Relaxed structures from a DFT study of Zn on Al's site at the Al core of the 30° Shockley partial in AlSb (F-43m)

They can include metastable forms and reference structures, such as a clean host or a free molecule. Learned potentials proposed many of the starting structures, and made any amorphous part.

The defect in the dipole's cell (Al287Sb288Zn, charge -1), relaxed in r2SCAN:
576
Lattice="23.3494 -21.4254 1.0394 22.1577 21.4254 -0.9375 0 0 17.4789" pbc="T T T"
Sb 13.61 10.254 -0.397
Al 16.152 11.137 -0.261
Al 31.293 11.138 -0.33
Sb 18.731 6.684 -0.21
Sb 26.31 6.666 -0.179
Al 21.261 7.563 -0.176
Al 28.825 7.553 -0.239
Sb 21.23 10.238 -0.19
Sb 28.789 10.226 -0.243
Al 23.755 11.123 -0.185
Sb 16.18 13.816 -0.231
Al 18.718 14.7 -0.155
Al 26.272 14.689 -0.18
Al 18.803 4.013 -0.138
Al 26.39 3.992 -0.118
Sb 23.755 13.798 -0.146
Sb 18.789 17.376 -0.062
Sb 26.299 17.365 -0.096
Al 24.005 0.43 0.041
Al 16.574 0.458 0.047
Al 21.325 18.282 -0.036
Sb 14.118 -0.487 0.136
Al 14.142 -3.169 0.299
Al 29.284 -3.13 0.287
Sb 31.916 -7.547 0.431
Sb 34.448 -3.897 0.446
Al 11.684 -6.868 0.5
Al 34.45 -6.576 0.518
Sb 11.712 -4.237 0.508
Sb 9.135 -7.631 0.642
Al 6.643 -3.149 0.772
Al 36.993 -3.078 0.904
Sb 6.697 -0.455 0.932
Al 4.247 0.488 1.045
Sb 44.897 -0.462 1.166
Al 42.393 0.443 1.233
Sb 4.608 3.145 1.32
Sb 37.179 -0.412 1.369
Al 7.176 4.018 1.394
Sb 7.238 6.696 1.495
Al 37.575 4.077 1.616
Sb 37.619 6.741 1.655
Al 9.789 7.56 1.702
Sb 12.44 3.076 1.826
Sb 35.072 3.259 1.807
Al 32.585 7.617 1.804
Sb 32.566 10.279 1.83
Al 12.343 11.19 1.761
Sb 14.911 6.684 1.869
Sb 30.092 6.679 1.937
Sb 17.429 10.248 1.937
Sb 10.437 -0.668 1.997
Al 14.969 4.008 1.953
Al 30.162 4.001 2.002
Sb 22.527 6.67 2.017
Al 17.448 7.572 1.961
Al 25.049 7.554 2.006
Sb 25.013 10.228 1.995
Al 19.962 11.131 1.993
Al 27.531 11.113 1.951
Sb 19.977 13.808 2.032
Sb 27.52 13.786 1.987
Al 22.504 14.698 2.049
Sb 32.739 -0.495 2.105
Sb 20.077 3.114 2.069
Sb 27.655 3.102 2.068
Al 22.602 3.997 2.081
Sb 22.559 17.375 2.142
Al 25.081 18.282 2.117
Sb 25.306 -0.461 2.219
Al 20.241 0.445 2.244
Al 27.824 0.425 2.179
Sb 17.732 -0.45 2.292
Al 12.821 0.45 2.253
Sb 20.397 -18.301 2.396
Al 22.915 -17.392 2.358
Sb 22.988 -14.717 2.441
Al 22.991 -6.688 2.448
Sb 22.928 -4.015 2.375
Al 17.878 -3.123 2.404
Al 25.454 -3.133 2.38
Al 17.97 -13.806 2.505
Al 25.515 -13.824 2.452
Sb 17.976 -11.134 2.533
Sb 25.543 -11.149 2.482
Al 28.074 -10.257 2.53
Al 20.492 -10.248 2.484
Sb 20.47 -7.575 2.465
Sb 28.071 -7.586 2.5
Al 15.42 -6.707 2.55
Sb 15.376 -4.031 2.499
Sb 30.599 -3.994 2.482
Zn 33.099 -3.092 2.538
Al 30.594 -6.65 2.581
Al 10.399 -3.283 2.619
Al 35.016 0.711 2.6
Sb 33.166 -11.171 2.69
Al 12.934 -10.29 2.674
Sb 12.92 -7.626 2.71
Sb 35.708 -7.544 2.743
Al 7.872 -6.756 2.841
Sb 7.885 -4.091 2.905
Al 38.255 -6.691 2.981
Al 8.162 0.461 3.002
Sb 38.313 -4.015 3.072
Al 40.872 -3.147 3.169
Sb 3.079 -0.46 3.237
Al 0.584 0.458 3.301
Sb 41.143 -0.476 3.398
Al 38.638 0.39 3.501
Sb 8.501 3.086 3.562
Sb 38.797 3.095 3.75
Al 11.078 3.918 3.943
Sb 11.074 6.62 3.916
Al 36.364 7.607 3.86
Al 33.863 4.173 4.002
Sb 33.827 6.815 3.995
Al 13.61 7.56 4.029
Sb 13.61 10.253 3.971
Al 31.308 11.137 4.036
Al 28.833 7.566 4.127
Sb 28.796 10.239 4.126
Al 16.149 11.143 4.11
Sb 16.17 13.825 4.14
Sb 16.256 3.114 4.179
Sb 31.421 3.104 4.175
Al 18.793 4.002 4.235
Al 26.392 3.993 4.246
Sb 18.724 6.676 4.16
Sb 26.319 6.669 4.188
Al 21.256 7.56 4.195
Sb 21.231 10.236 4.179
Al 23.756 11.125 4.184
Sb 23.766 13.803 4.221
Al 18.709 14.701 4.219
Al 26.287 14.697 4.189
Al 31.535 0.4 4.288
Sb 23.877 3.106 4.274
Sb 18.769 17.377 4.317
Sb 26.341 17.377 4.27
Al 21.303 18.28 4.339
Sb 21.538 -0.454 4.417
Sb 29.028 -0.468 4.407
Al 24.046 0.434 4.394
Al 16.409 0.45 4.445
Sb 24.163 -18.289 4.538
Al 19.137 -17.404 4.597
Al 26.699 -17.382 4.552
Sb 26.78 -14.707 4.64
Al 21.727 -13.824 4.634
Sb 24.257 -7.58 4.643
Sb 19.15 -4.019 4.585
Sb 26.727 -4.021 4.592
Al 21.662 -3.126 4.551
Al 29.264 -3.139 4.601
Sb 13.879 -0.468 4.563
Sb 19.21 -14.722 4.673
Al 29.32 -13.816 4.709
Sb 21.748 -11.146 4.666
Sb 29.361 -11.136 4.727
Al 16.718 -10.256 4.73
Al 24.272 -10.255 4.663
Sb 16.696 -7.585 4.719
Al 19.208 -6.692 4.653
Al 26.787 -6.694 4.667
Al 14.098 -3.139 4.674
Sb 14.213 -11.161 4.827
Al 31.902 -10.231 4.847
Sb 31.924 -7.542 4.782
Sb 34.485 -3.898 4.753
Al 11.625 -6.696 4.877
Al 34.462 -6.577 4.902
Sb 11.59 -3.998 4.892
Sb 9.129 -7.618 5.011
Al 6.708 -3.155 5.137
Sb 6.975 -0.471 5.242
Al 35.106 0.707 5.218
Al 37.035 -3.124 5.273
Al 4.444 0.457 5.375
Sb 44.817 -0.462 5.561
Al 42.315 0.446 5.637
Sb 37.42 -0.487 5.713
Sb 4.638 3.129 5.679
Al 7.194 4.008 5.743
Sb 7.248 6.689 5.851
Al 37.599 4.076 5.953
Sb 37.626 6.739 6.024
Sb 35.112 3.226 6.128
Al 9.795 7.557 6.064
Al 12.346 11.178 6.135
Sb 12.399 3.05 6.219
Sb 14.899 6.666 6.242
Al 32.579 7.626 6.206
Sb 32.564 10.286 6.214
Al 14.946 3.983 6.331
Al 30.15 4.006 6.337
Sb 30.086 6.684 6.308
Al 17.439 7.561 6.33
Sb 17.426 10.239 6.302
Al 27.53 11.109 6.322
Sb 20.084 3.114 6.435
Sb 27.645 3.103 6.438
Al 22.607 3.997 6.449
Sb 22.53 6.67 6.385
Al 25.052 7.553 6.372
Sb 25.012 10.226 6.364
Al 19.961 11.125 6.361
Sb 19.981 13.802 6.396
Sb 27.515 13.78 6.362
Al 22.508 14.697 6.414
Sb 32.952 -0.404 6.454
Sb 22.567 17.374 6.499
Al 25.089 18.287 6.47
Sb 17.762 -0.456 6.593
Sb 25.274 -0.463 6.611
Al 20.263 0.445 6.576
Al 27.78 0.427 6.573
Al 22.903 -17.39 6.732
Sb 20.381 -18.298 6.769
Sb 22.985 -14.713 6.812
Al 25.511 -13.812 6.823
Sb 20.467 -7.575 6.843
Al 22.988 -6.69 6.822
Sb 15.379 -4.037 6.84
Sb 22.922 -4.017 6.754
Sb 30.597 -3.983 6.833
Al 17.88 -3.127 6.758
Al 25.445 -3.134 6.754
Al 12.665 0.431 6.806
Al 17.974 -13.805 6.873
Sb 17.976 -11.134 6.908
Sb 25.548 -11.136 6.851
Al 20.492 -10.248 6.857
Al 28.083 -10.245 6.9
Sb 28.085 -7.567 6.867
Al 15.425 -6.711 6.905
Al 30.625 -6.663 6.94
Al 33.147 -3.058 6.865
Al 12.934 -10.294 7.01
Sb 12.923 -7.631 7.005
Sb 33.168 -11.174 7.055
Sb 35.714 -7.557 7.117
Al 7.867 -6.767 7.22
Al 10.373 -3.278 7.194
Sb 7.863 -4.106 7.312
Al 38.258 -6.695 7.367
Sb 38.312 -4.015 7.473
Sb 3.124 -0.453 7.529
Al 40.865 -3.136 7.556
Al 0.623 0.459 7.615
Al 8.002 0.489 7.558
Sb 10.369 -0.661 7.81
Sb 41.052 -0.457 7.821
Al 38.54 0.467 7.955
Sb 8.462 3.117 7.953
Sb 38.782 3.144 8.134
Al 36.36 7.612 8.226
Al 11.055 3.932 8.325
Al 33.867 4.049 8.343
Sb 11.065 6.63 8.29
Sb 13.613 10.248 8.343
Sb 33.851 6.724 8.353
Al 13.606 7.558 8.401
Al 31.293 11.138 8.409
Sb 16.277 3.114 8.544
Sb 31.39 3.128 8.53
Sb 18.731 6.684 8.528
Al 28.825 7.553 8.501
Sb 21.23 10.237 8.549
Sb 28.789 10.226 8.498
Al 16.156 11.132 8.479
Sb 16.185 13.812 8.508
Al 31.615 0.461 8.601
Sb 23.872 3.104 8.648
Al 18.803 4.012 8.6
Al 26.389 3.992 8.619
Sb 26.31 6.666 8.56
Al 21.261 7.563 8.563
Al 23.755 11.122 8.554
Sb 23.755 13.798 8.593
Al 18.723 14.698 8.585
Al 26.272 14.689 8.559
Sb 26.299 17.365 8.642
Sb 29.102 -0.453 8.742
Sb 18.794 17.375 8.678
Al 21.329 18.282 8.704
Sb 21.49 -0.453 8.799
Al 24.005 0.431 8.778
Al 16.574 0.458 8.786
Sb 24.173 -18.289 8.897
Al 26.709 -17.385 8.907
Al 21.646 -3.125 8.924
Sb 14.118 -0.487 8.876
Al 19.139 -17.397 8.975
Sb 19.21 -14.717 9.046
Sb 26.784 -14.709 9
Al 21.728 -13.821 9.006
Sb 21.754 -11.144 9.036
Al 24.278 -10.251 9.034
Sb 24.267 -7.576 9.012
Al 19.194 -6.689 9.025
Al 26.798 -6.688 9.036
Sb 19.131 -4.014 8.958
Sb 26.746 -4.013 8.954
Al 14.141 -3.169 9.039
Al 29.282 -3.122 8.984
Al 29.326 -13.829 9.071
Sb 29.361 -11.145 9.095
Al 16.705 -10.256 9.1
Sb 16.679 -7.582 9.093
Sb 14.189 -11.141 9.197
Al 31.901 -10.247 9.216
Sb 31.914 -7.555 9.159
Al 11.684 -6.869 9.239
Sb 11.711 -4.238 9.247
Sb 34.464 -3.908 9.158
Al 34.45 -6.609 9.264
Sb 9.134 -7.631 9.381
Al 6.643 -3.149 9.511
Al 37.024 -3.072 9.652
Sb 6.696 -0.455 9.671
Al 4.247 0.488 9.784
Sb 44.898 -0.461 9.905
Al 42.395 0.445 9.97
Sb 37.193 -0.409 10.107
Sb 4.608 3.145 10.059
Al 7.176 4.017 10.133
Sb 7.238 6.695 10.234
Al 37.575 4.074 10.354
Sb 37.617 6.738 10.394
Al 9.79 7.555 10.441
Sb 35.069 3.253 10.547
Al 32.585 7.614 10.542
Al 12.346 11.176 10.502
Sb 12.44 3.076 10.565
Sb 14.913 6.681 10.608
Sb 32.566 10.277 10.57
Sb 10.437 -0.669 10.736
Al 14.97 4.005 10.692
Al 30.162 3.995 10.74
Sb 30.093 6.674 10.676
Al 17.45 7.569 10.7
Al 25.049 7.554 10.746
Sb 17.432 10.245 10.677
Sb 25.012 10.228 10.735
Al 19.965 11.129 10.732
Al 27.53 11.114 10.69
Sb 27.52 13.787 10.726
Sb 20.077 3.114 10.808
Sb 27.654 3.103 10.808
Al 22.601 3.997 10.821
Sb 22.526 6.671 10.757
Sb 19.98 13.806 10.772
Al 22.506 14.698 10.789
Sb 32.738 -0.456 10.856
Al 27.82 0.428 10.919
Sb 22.563 17.374 10.881
Al 25.084 18.283 10.856
Sb 25.305 -0.46 10.959
Sb 17.731 -0.45 11.032
Al 12.821 0.45 10.993
Al 20.24 0.446 10.983
Sb 20.398 -18.299 11.134
Al 22.916 -17.39 11.097
Sb 22.931 -4.014 11.115
Al 17.876 -3.123 11.144
Al 25.458 -3.131 11.121
Sb 22.99 -14.714 11.18
Al 17.969 -13.808 11.245
Al 25.518 -13.821 11.191
Sb 25.547 -11.144 11.221
Al 20.492 -10.249 11.223
Sb 20.471 -7.575 11.205
Sb 28.075 -7.579 11.24
Al 22.992 -6.688 11.188
Sb 15.375 -4.031 11.239
Sb 30.567 -4.008 11.221
Sb 17.975 -11.136 11.272
Al 28.08 -10.255 11.269
Al 15.419 -6.707 11.289
Al 30.611 -6.684 11.322
Al 33.099 -3.08 11.275
Sb 33.166 -11.175 11.43
Al 12.934 -10.291 11.414
Sb 12.919 -7.627 11.45
Al 10.399 -3.283 11.359
Al 35.053 0.713 11.362
Sb 35.717 -7.554 11.484
Al 7.872 -6.756 11.58
Sb 7.885 -4.091 11.644
Al 38.266 -6.7 11.722
Al 8.162 0.46 11.741
Sb 38.325 -4.021 11.814
Al 40.886 -3.146 11.91
Sb 3.08 -0.46 11.977
Al 0.585 0.458 12.04
Sb 41.149 -0.475 12.138
Al 38.648 0.394 12.244
Sb 8.501 3.086 12.302
Sb 38.8 3.098 12.49
Al 36.364 7.606 12.6
Al 11.078 3.916 12.683
Al 33.866 4.172 12.744
Sb 11.074 6.619 12.657
Sb 33.826 6.814 12.734
Sb 13.613 10.247 12.711
Al 13.611 7.555 12.768
Al 16.152 11.139 12.85
Al 31.307 11.138 12.775
Sb 16.256 3.113 12.919
Sb 31.424 3.101 12.914
Sb 18.725 6.676 12.901
Sb 26.319 6.669 12.927
Al 21.256 7.56 12.935
Al 28.832 7.566 12.864
Sb 21.231 10.236 12.919
Sb 28.795 10.239 12.864
Al 23.757 11.125 12.924
Sb 16.174 13.82 12.882
Al 26.287 14.697 12.929
Sb 23.876 3.107 13.014
Al 18.793 4.001 12.975
Al 26.39 3.993 12.987
Sb 23.767 13.803 12.962
Al 18.713 14.699 12.959
Sb 26.342 17.378 13.01
Al 24.044 0.435 13.136
Al 31.526 0.4 13.075
Sb 18.776 17.376 13.058
Al 21.309 18.281 13.078
Sb 21.537 -0.454 13.156
Sb 29.021 -0.464 13.152
Al 16.409 0.45 13.185
Sb 24.163 -18.289 13.277
Al 19.141 -17.402 13.337
Al 26.699 -17.382 13.291
Sb 19.149 -4.019 13.324
Sb 26.735 -4.021 13.33
Al 21.661 -3.126 13.29
Sb 13.879 -0.468 13.303
Sb 19.211 -14.721 13.413
Sb 26.78 -14.707 13.38
Al 21.728 -13.823 13.373
Al 29.319 -13.818 13.449
Sb 21.749 -11.145 13.405
Al 24.274 -10.254 13.403
Sb 24.26 -7.578 13.382
Al 19.208 -6.692 13.392
Al 26.792 -6.694 13.413
Al 14.098 -3.139 13.413
Al 29.268 -3.127 13.381
Sb 29.36 -11.136 13.469
Al 16.718 -10.257 13.469
Sb 16.696 -7.586 13.458
Sb 31.918 -7.551 13.534
Sb 34.48 -3.904 13.525
Sb 14.212 -11.162 13.566
Al 31.902 -10.243 13.59
Al 11.624 -6.696 13.616
Al 34.456 -6.607 13.635
Sb 11.59 -3.998 13.631
Sb 9.129 -7.618 13.75
Al 6.708 -3.155 13.876
Al 37.063 -3.105 14.005
Sb 6.975 -0.471 13.981
Al 35.105 0.709 13.98
Al 4.445 0.457 14.115
Sb 44.819 -0.462 14.301
Al 42.318 0.447 14.38
Sb 4.638 3.129 14.418
Sb 37.427 -0.475 14.457
Al 7.194 4.008 14.483
Sb 7.248 6.689 14.591
Al 37.602 4.076 14.696
Sb 37.626 6.74 14.764
Al 9.795 7.557 14.804
Sb 35.113 3.231 14.874
Al 32.578 7.627 14.945
Al 12.346 11.179 14.868
Sb 12.399 3.05 14.959
Sb 14.899 6.665 14.984
Sb 30.085 6.685 15.043
Sb 17.426 10.239 15.044
Sb 32.564 10.287 14.952
Al 14.947 3.983 15.072
Al 30.148 4.008 15.078
Sb 22.53 6.67 15.125
Al 17.439 7.56 15.07
Al 25.052 7.553 15.112
Sb 25.012 10.226 15.104
Al 19.961 11.125 15.101
Al 27.53 11.109 15.061
Sb 19.981 13.802 15.137
Sb 27.515 13.78 15.102
Sb 32.955 -0.398 15.222
Sb 20.084 3.114 15.175
Sb 27.645 3.103 15.178
Al 22.607 3.997 15.19
Al 22.508 14.697 15.154
Sb 22.568 17.374 15.24
Al 25.09 18.287 15.211
Sb 17.761 -0.456 15.333
Al 20.263 0.445 15.316
Al 27.779 0.427 15.33
Sb 25.273 -0.464 15.35
Sb 20.382 -18.297 15.509
Al 22.904 -17.389 15.472
Sb 22.923 -4.017 15.49
Al 17.88 -3.127 15.497
Al 25.447 -3.134 15.497
Al 12.665 0.431 15.545
Sb 22.985 -14.712 15.552
Al 17.975 -13.805 15.612
Al 25.512 -13.812 15.563
Sb 17.976 -11.134 15.647
Sb 25.548 -11.136 15.591
Al 20.492 -10.248 15.596
Al 28.083 -10.244 15.643
Sb 20.467 -7.575 15.581
Sb 28.086 -7.566 15.612
Al 15.425 -6.711 15.644
Al 22.988 -6.69 15.562
Sb 15.379 -4.037 15.579
Sb 30.599 -3.979 15.597
Al 12.933 -10.293 15.749
Sb 12.923 -7.631 15.744
Al 30.625 -6.66 15.698
Al 33.15 -3.052 15.662
Sb 33.167 -11.175 15.799
Sb 35.711 -7.557 15.857
Al 10.373 -3.278 15.934
Al 7.867 -6.767 15.959
Al 38.255 -6.692 16.102
Sb 7.863 -4.106 16.052
Sb 38.309 -4.014 16.212
Al 40.864 -3.137 16.29
Sb 3.124 -0.453 16.269
Al 8.002 0.489 16.297
Al 0.624 0.459 16.356
Sb 10.369 -0.661 16.55
Sb 41.053 -0.459 16.56
Al 38.541 0.465 16.713
Sb 8.462 3.117 16.693
Sb 38.783 3.144 16.876
Sb 11.065 6.631 17.03
Al 36.36 7.615 16.967
Al 11.055 3.933 17.065
Al 33.864 4.056 17.089
Sb 33.851 6.73 17.091
Al 13.605 7.562 17.14
Sb 16.277 3.115 17.285
Sb 31.386 3.139 17.267
Al 31.624 0.477 17.388
Sb 23.873 3.103 17.387
Sb 21.49 -0.453 17.538
Sb 29.109 -0.457 17.485
Sb 24.173 -18.29 17.637
Al 26.709 -17.385 17.647
Al 19.14 -17.397 17.716
Sb 26.784 -14.71 17.74
Al 21.727 -13.821 17.746
Sb 19.132 -4.014 17.696
Sb 26.744 -4.011 17.693
Al 21.647 -3.125 17.662
Sb 19.21 -14.717 17.786
Al 29.326 -13.828 17.811
Sb 21.752 -11.144 17.775
Sb 29.362 -11.144 17.836
Al 16.706 -10.255 17.839
Al 24.276 -10.252 17.774
Sb 16.679 -7.581 17.832
Sb 24.265 -7.577 17.751
Al 19.195 -6.689 17.764
Al 26.795 -6.686 17.782
Sb 14.19 -11.139 17.936
Al 31.9 -10.236 17.958
